{"compound": "Co3Ga2Ge2", "space_group": "Immm", "method": "r²SCAN", "magnetization [T]": 0.19, "spin polarisation P(E_F) [%]": -4}
{"compound": "potassium neptunium fluoride (KNpF6)", "space_group": "P-31c", "method": "r²SCAN", "magnetization [T]": 0.15}
{"compound": "VFe3 intermetallic", "space_group": "Fm-3m", "method": "r²SCAN", "magnetization [T]": 1.31, "spin polarisation P(E_F) [%]": 26}
{"compound": "MnPd3Pt12", "space_group": "P4/mmm", "method": "r²SCAN", "magnetization [T]": 0.079, "spin polarisation P(E_F) [%]": -13}
{"compound": "MnPt3Zn4 intermetallic", "space_group": "I4/mmm", "method": "r²SCAN", "magnetization [T]": 0.39, "spin polarisation P(E_F) [%]": -18}
{"compound": "sodium bismuth fluoride (Na6BiF12)", "space_group": "P-1", "method": "r²SCAN", "magnetization [T]": 0.044}
{"compound": "cesium cerium bismuth selenide (Cs3Ce2BiSe6)", "space_group": "C2/m", "method": "r²SCAN+rVV10", "magnetization [T]": 0.056}
{"compound": "Rb3K3MnBr8", "space_group": "R-3m", "method": "r²SCAN+U+rVV10", "magnetization [T]": 0.10}
{"compound": "sodium chromium plutonium sulfide (Na2Cr2PuS6)", "space_group": "C2/m", "method": "r²SCAN", "magnetization [T]": 0.51}
{"compound": "MgCo8", "space_group": "I4/mmm", "method": "r²SCAN", "magnetization [T]": 1.59, "spin polarisation P(E_F) [%]": -62}
{"compound": "thallium uranium plutonium selenide (Tl4U3PuSe8)", "space_group": "R-3m", "method": "r²SCAN+rVV10", "magnetization [T]": 0.34, "spin polarisation P(E_F) [%]": 100}
{"compound": "ScNi15Al4", "space_group": "P4/mmm", "method": "r²SCAN", "magnetization [T]": 0.21, "spin polarisation P(E_F) [%]": -65}